crystal, system, theory, remark, E_a (forward) [eV]
As dangling bond with two Ga and one Al back bonds near the interface between Al2O3 and As-terminated GaAs(001), "1.0 Å into the GaAs from interface 2, the lower As-terminated (001) face of GaAs against Al2O3, total charge +1, reaction: among the atoms of As-H, a step that breaks As-H and forms As-H and As-As", hybrid DFT (HSE06), one path at one site in one model; a more direct path may be much lower; not checked against measurements, 1.03
C dangling bond with three Si back bonds near the interface of SiO2 on 4H-SiC{0001} polar faces, "0.8 Å into the 4H-SiC from interface 2, the C face, (000-1), of 4H-SiC against SiO2, total charge 0, reaction: C-H + HCl → C-Cl + H2", HISS, one path at one site in one model; the reactants have a lower arrangement; not checked against measurements, 6.39